First-principles data

DFT (r2SCAN) predicts that Hf3V8Mo (R3m) has a field gradient Vzz (Mo) of -2.09 ×10²¹ V/m², a field gradient's asymmetry (Mo) of 0.00, a quadrupole coupling size (Mo) of 1.11 MHz and a highest NQR line (Mo) of 0.334 MHz.
DFT (r2SCAN) gives monoclinic Ba₂TlKF₈ (P2/m) a field gradient Vzz (K) of -2.82 ×10²¹ V/m², a field gradient's asymmetry (K) of 0.23, a quadrupole coupling size (K) of 4.11 MHz, a highest NQR line (K) of 2.07 MHz, a field gradient Vzz (Tl) of 22.6 ×10²¹ V/m² and a field gradient's asymmetry (Tl) of 0.14.
DFT (r2SCAN) predicts that orthorhombic Ni₂CeSrGe₄ (Amm2) has a field gradient Vzz (Sr) of 1.77 ×10²¹ V/m², a field gradient's asymmetry (Sr) of 0.86, a quadrupole coupling size (Sr) of 13.0 MHz and a highest NQR line (Sr) of 2.04 MHz.
DFT (r2SCAN) predicts that orthorhombic SnPd₅Ti₆ (Cmmm) has a field gradient Vzz (Sn) of -13.0 ×10²¹ V/m² and a field gradient's asymmetry (Sn) of 0.06.
r2SCAN+U gives rhombohedral U₄Rb₃O₁₂ (R3̄m) a field gradient Vzz (Rb) of 0.62 ×10²¹ V/m², a field gradient's asymmetry (Rb) of 0.21, a quadrupole coupling size (Rb) of 1.99 MHz and a highest NQR line (Rb) of 1.00 MHz.
DFT (r2SCAN) predicts that orthorhombic AlTaGe (F222) has a field gradient Vzz (Al) of -2.81 ×10²¹ V/m², a field gradient's asymmetry (Al) of 0.47, a quadrupole coupling size (Al) of 9.95 MHz, a highest NQR line (Al) of 2.87 MHz, a field gradient Vzz (Ge) of -8.77 ×10²¹ V/m² and a field gradient's asymmetry (Ge) of 0.34.
DFT (r2SCAN) gives tetragonal Pt₆ZrY (P4/mmm) a field gradient Vzz (Y) of 0.92 ×10²¹ V/m², a field gradient's asymmetry (Y) of 0.00, a field gradient Vzz (Zr) of -1.06 ×10²¹ V/m², a field gradient's asymmetry (Zr) of 0.00, a quadrupole coupling size (Zr) of 4.50 MHz and a highest NQR line (Zr) of 1.35 MHz.
DFT (r2SCAN) gives ZrFe5B2 (Immm) a field gradient Vzz (Zr) of -2.22 ×10²¹ V/m², a field gradient's asymmetry (Zr) of 0.81, a quadrupole coupling size (Zr) of 9.46 MHz, a highest NQR line (Zr) of 2.58 MHz, a field gradient Vzz (B) of 0.34 ×10²¹ V/m² and a field gradient's asymmetry (B) of 0.81.
r2SCAN+U predicts that NaFe(PO4)F (Pbcn) has a field gradient Vzz (Na) of 0.80 ×10²¹ V/m², a field gradient's asymmetry (Na) of 0.97, a quadrupole coupling size (Na) of 2.00 MHz, a highest NQR line (Na) of 1.15 MHz, a field gradient Vzz (Fe) of 2.35 ×10²¹ V/m² and a field gradient's asymmetry (Fe) of 0.56.
r2SCAN+rVV10 gives Rb2USe3S (Immm) a field gradient Vzz (Rb) of -0.22 ×10²¹ V/m², a field gradient's asymmetry (Rb) of 0.01, a quadrupole coupling size (Rb) of 0.714 MHz, a highest NQR line (Rb) of 0.357 MHz, a field gradient Vzz (S) of 2.17 ×10²¹ V/m² and a field gradient's asymmetry (S) of 0.45.
DFT (r2SCAN) predicts that rhombohedral Sn₄AgIr₂ (R3̄m) has a field gradient Vzz (Ag) of -14.6 ×10²¹ V/m² and a field gradient's asymmetry (Ag) of 0.00.
DFT (r2SCAN) gives triclinic NaPrSe₂O₈ (P1̄) a field gradient Vzz (Na) of 0.95 ×10²¹ V/m², a field gradient's asymmetry (Na) of 0.27, a quadrupole coupling size (Na) of 2.40 MHz and a highest NQR line (Na) of 1.22 MHz.
DFT (r2SCAN) gives orthorhombic NiY₂La (Cmcm) a field gradient Vzz (La) of -9.04 ×10²¹ V/m², a field gradient's asymmetry (La) of 0.64, a quadrupole coupling size (La) of 45.0 MHz, a highest NQR line (La) of 9.24 MHz, a field gradient Vzz (Y) of -1.55 ×10²¹ V/m² and a field gradient's asymmetry (Y) of 0.54.
r2SCAN+U predicts that perovskite FeTiO3 (Pnma) has a field gradient Vzz (Fe) of 16.2 ×10²¹ V/m², a field gradient's asymmetry (Fe) of 0.17, a field gradient Vzz (Ti) of 2.38 ×10²¹ V/m², a field gradient's asymmetry (Ti) of 0.80, a quadrupole coupling size (Ti) of 14.2 MHz and a highest NQR line (Ti) of 2.84 MHz.
r2SCAN+rVV10 predicts that tetragonal ZrCs₂I₅Br (I4mm) has a field gradient Vzz (Cs) of 1.04 ×10²¹ V/m², a field gradient's asymmetry (Cs) of 0.16, a quadrupole coupling size (Cs) of 0.086 MHz, a highest NQR line (Cs) of 0.018 MHz, a field gradient Vzz (Zr) of -2.41 ×10²¹ V/m² and a field gradient's asymmetry (Zr) of 0.00.
DFT (r2SCAN) gives rhombohedral Ga₂RaAs₂O₇ (R32) a field gradient Vzz (Ra) of -0.72 ×10²¹ V/m², a field gradient's asymmetry (Ra) of 0.00, a field gradient Vzz (Ga) of -4.22 ×10²¹ V/m², a field gradient's asymmetry (Ga) of 0.00, a quadrupole coupling size (Ga) of 17.5 MHz and a highest NQR line (Ga) of 8.73 MHz.